Computed values

formula; system; functional; remark; result
amorphous SiO2 film surface with an areal OH density of 4.1/nm²; "reaction [C2H3O2]* + MoO2Cl2 → Cl* + [C2H3O2]MoO2Cl at a full inhibitor layer of acetic acid (bound by AcOH + OH* → C2H3O2* + H2O; 3.4 per nm²), less one molecule per cell,, 1.45 nm² cell, gas at 10 Pa"; transition-state theory on r²SCAN+rVV10; "not checked against measurements; one patch of a glass that a learned potential made; the slab has a lower form; with estimated vibrations"; "log10 of the pre-exponential factor for the reaction from the adsorbed state in s⁻¹ at 400 °C 13.2; log10 of the surface reaction rate constant relative to the adsorbed state, k in s⁻¹, T = 400 °C 1.4"
amorphous Al2O3 film surface with an areal OH density of 7.2/nm²; "reaction MoCl5 → MoCl4* + Cl* at a full inhibitor layer of butyl(dimethylamino)dimethylsilane (bound by SiMe2(nBu)(NMe2) + H* → SiC6H15* + C2H7N; 2.7 per nm²), less one molecule per cell,, 1.11 nm² cell, gas at 10 Pa"; transition-state theory on r²SCAN+rVV10; "not checked against measurements; an unconfirmed saddle; one patch of a glass that a learned potential made; the reference layer relaxed to a lower form; the slab has a lower form; with estimated vibrations"; "log10 of the pre-exponential factor for the reaction from the adsorbed state in s⁻¹ at 400 °C 12.3; log10 of the surface reaction rate constant relative to the adsorbed state, k in s⁻¹, T = 400 °C 2.8"
bare Mo(110) surface; "reaction [C4H9S]* + Mo(C6H6)2 → [C4H9S]Mo(C6H6)* + C6H6 at a full inhibitor layer of butanethiol (bound by BuSH → C4H9S* + ½ H2; 5.9 per nm²), 1.54 nm² cell, gas at 10 Pa"; transition-state theory on r²SCAN+rVV10; "not checked against measurements; a structure isn't fully relaxed; from a constrained structure, not a true saddle; with estimated vibrations"; "log10 of the pre-exponential factor for the reaction from the adsorbed state in s⁻¹ at 250 °C 11.8; log10 of the surface reaction rate constant relative to the adsorbed state, k in s⁻¹, T = 250 °C -51.7"
bare W(110) surface; "reaction MoCl5 → MoCl4* + Cl* at a full inhibitor layer of N,N-dimethylaniline (bound by PhNMe2 → C8H10N* + ½ H2; 2.0 per nm²), less one molecule per cell,, 1.48 nm² cell, gas at 10 Pa"; transition-state theory on r²SCAN+rVV10; "not checked against measurements; with estimated vibrations"; "log10 of the pre-exponential factor for the reaction from the adsorbed state in s⁻¹ at 400 °C 13.2; log10 of the surface reaction rate constant relative to the adsorbed state, k in s⁻¹, T = 400 °C 11.6"
amorphous TiO2 with 4.1 OH per nm²; "reaction O-[C5H13O2Si]* + Hf(NMe2)4 → O-Hf(NMe2)3* + [C5H13O2Si]NMe2* (Hf(NMe2)4 = tetrakis(dimethylamido)hafnium) at a full inhibitor layer of trimethoxy(propyl)silane (bound by Si(nPr)(OMe)3 + H* → SiC5H13O2* + CH4O; 2.0 per nm²), less one molecule per cell,, 1.46 nm² cell, gas at 10 Pa"; transition-state theory on r²SCAN+rVV10; "not checked against measurements; an unconfirmed saddle; one patch of a glass that a learned potential made; with estimated vibrations"; "log10 of the pre-exponential factor for the reaction from the adsorbed state in s⁻¹ at 250 °C 9.2; log10 of the surface reaction rate constant relative to the adsorbed state, k in s⁻¹, T = 250 °C -3.6"
clean (100) surface of TiN; "reaction Ru(tmm)(CO)3 → C7H5O3Ru* + H* (by C-H scission, with the H going to the surface's N; Ru(tmm)(CO)3 = tricarbonyl(trimethylenemethane)ruthenium), 1.16 nm² cell, gas at 10 Pa"; transition-state theory on r²SCAN+rVV10; "this method missed its lab check on sticking probabilities; with estimated vibrations"; "log10 of the pre-exponential factor for the reaction from the adsorbed state in s⁻¹ at 250 °C 12.7; log10 of the surface reaction rate constant relative to the adsorbed state, k in s⁻¹, T = 250 °C -5.1"
bare Co(0001) surface; "reaction MoCl5 → MoCl4* + Cl* at a full inhibitor layer of bis(dimethylamino)dimethylsilane (bound by SiMe2(NMe2)2 → SiC6H17N2* + ½ H2; 0.7 per nm²), 1.47 nm² cell, gas at 10 Pa"; transition-state theory on r²SCAN+rVV10; "not checked against measurements; other bonds change too; with estimated vibrations"; "log10 of the pre-exponential factor for the reaction from the adsorbed state in s⁻¹ at 400 °C 13.2; log10 of the surface reaction rate constant relative to the adsorbed state, k in s⁻¹, T = 400 °C 12.7"
Cu2O(100) with 5.6 bridging OH per nm² (a model of copper's native oxide); "reaction HfCl4 → HfCl3* + Cl* at a full inhibitor layer of butylphosphonic acid (bound by BuPO3H2 + OH* → PC4H10O3* + H2O; 5.6 per nm²), 1.43 nm² cell, gas at 10 Pa"; transition-state theory on r²SCAN+rVV10; "not checked against measurements; a surface atom is drawn up, over an unknown barrier; from a constrained structure, not a true saddle; with estimated vibrations"; "log10 of the pre-exponential factor for the reaction from the adsorbed state in s⁻¹ at 250 °C 12.5; log10 of the surface reaction rate constant relative to the adsorbed state, k in s⁻¹, T = 250 °C -44.2"
bare Cu(111); "reaction SiH3(NiPr2) → C6H16NSi* + H* (by C-H scission; SiH3(NiPr2) = (diisopropylamino)silane), 0.88 nm² cell, gas at 10 Pa"; transition-state theory on r²SCAN+rVV10; "this method missed its lab check on sticking probabilities; with estimated vibrations"; "log10 of the pre-exponential factor for the reaction from the adsorbed state in s⁻¹ at 250 °C 13.4; log10 of the surface reaction rate constant relative to the adsorbed state, k in s⁻¹, T = 250 °C 3.4"
amorphous HfO2 film surface with an areal OH density of 6.7/nm²; "reaction O-[C3H9Si]* + Hf(NMe2)4 → O-Hf(NMe2)3* + [C3H9Si]NMe2 (Hf(NMe2)4 = tetrakis(dimethylamido)hafnium) at a full inhibitor layer of hexamethyldisilazane (bound by SiMe3(NHSiMe3) + H* → SiC3H9* + SiC3H11N; 2.5 per nm²), 1.19 nm² cell, gas at 10 Pa"; transition-state theory on r²SCAN+rVV10; "not checked against measurements; an unconfirmed saddle; one patch of a glass that a learned potential made; other bonds change too; with estimated vibrations"; "log10 of the pre-exponential factor for the reaction from the adsorbed state in s⁻¹ at 250 °C 7.2; log10 of the surface reaction rate constant relative to the adsorbed state, k in s⁻¹, T = 250 °C -9.4"
amorphous Si3N4 film surface with NH2 and NH site densities of 4.3 and 4.3 nm⁻², respectively; "reaction [C5H7O2]* + RuCpEt(CO)2 → [C5H7O2]Ru(C5H5)Et(CO)* + CO (RuCpEt(CO)2 = dicarbonyl(cyclopentadienyl)(ethyl)ruthenium) at a full inhibitor layer of acetylacetone (enol) (bound by Hacac + NH2* → C5H7O2* + NH3; 3.4 per nm²), less one molecule per cell,, 1.16 nm² cell, gas at 10 Pa"; transition-state theory on r²SCAN+rVV10; "not checked against measurements; an unconfirmed saddle; its edge-sharing tetrahedra may be unusually reactive; one patch of a glass that a learned potential made; the slab has a lower form; with estimated vibrations"; "log10 of the pre-exponential factor for the reaction from the adsorbed state in s⁻¹ at 250 °C 11.4; log10 of the surface reaction rate constant relative to the adsorbed state, k in s⁻¹, T = 250 °C -11.4"
bare Ru(0001) surface; "reaction AlMe3 → C3H8Al* + H* (by C-H scission; AlMe3 = trimethylaluminium) at a full inhibitor layer of acetic acid (bound by AcOH → C2H3O2* + ½ H2; 7.6 per nm²), 1.57 nm² cell, gas at 10 Pa"; transition-state theory on r²SCAN+rVV10; "not checked against measurements; from a constrained structure, not a true saddle; the inhibitors move aside, over an unknown barrier; with estimated vibrations"; "log10 of the pre-exponential factor for the reaction from the adsorbed state in s⁻¹ at 250 °C 13.1; log10 of the surface reaction rate constant relative to the adsorbed state, k in s⁻¹, T = 250 °C -16.6"
amorphous WO3 surface bearing 4.1 OH groups per square nanometer, a model of the native oxide on W metal; "reaction BuPO3H2 → O2P(OH)Bu* + H* (by O-H scission; BuPO3H2 = butylphosphonic acid), 1.46 nm² cell, gas at 10 Pa"; transition-state theory on r²SCAN+rVV10; "this method missed its lab check on sticking probabilities; a lower path may exist; one patch of a glass that a learned potential made; with estimated vibrations"; "log10 of the pre-exponential factor for the reaction from the adsorbed state in s⁻¹ at 250 °C 12.0; log10 of the surface reaction rate constant relative to the adsorbed state, k in s⁻¹, T = 250 °C 8.0"
Si(100)-(2×1), with one H on each dimer atom; "reaction Hf(NEtMe)4 → Hf(NEtMe)3* + NEtMe* (opening one of the surface's Si-Si bonds; Hf(NEtMe)4 = tetrakis(ethylmethylamido)hafnium), 1.18 nm² cell, gas at 10 Pa"; transition-state theory on r²SCAN+rVV10; "this method missed its lab check on sticking probabilities; crowded by its periodic images; with estimated vibrations"; "log10 of the pre-exponential factor for the reaction from the adsorbed state in s⁻¹ at 250 °C 12.8; log10 of the surface reaction rate constant relative to the adsorbed state, k in s⁻¹, T = 250 °C 0.1"
native oxide of Co metal (wurtzite CoO(0001) model, 5.7 bridging OH groups per nm²); "reaction O-H* + Ru(EtCp)2 → O-Ru(EtCp)* + EtCpH (Ru(EtCp)2 = bis(ethylcyclopentadienyl)ruthenium) at a full inhibitor layer of acetic acid (bound by AcOH + OH* → C2H3O2* + H2O; 5.7 per nm²), less one molecule per cell,, 1.40 nm² cell, gas at 10 Pa"; transition-state theory on r²SCAN+rVV10; "not checked against measurements; from a constrained structure, not a true saddle; with estimated vibrations"; "log10 of the pre-exponential factor for the reaction from the adsorbed state in s⁻¹ at 250 °C 13.3; log10 of the surface reaction rate constant relative to the adsorbed state, k in s⁻¹, T = 250 °C -19.6"